| formula | space group | theory | result |
|---|---|---|---|
| Sr2In | I4/mmm | rSCAN | DOS within ~0.2 eV of E$_{F}$ 0.743 states/eV per atom; mean Fermi speed 5.099 10⁵ m/s |
| rhombohedral Lu$_{5}$N$_{4}$ | #166 | HSE06+D3(BJ) | DOS within ~0.2 eV of E$_{F}$ 0.288 states/eV per atom |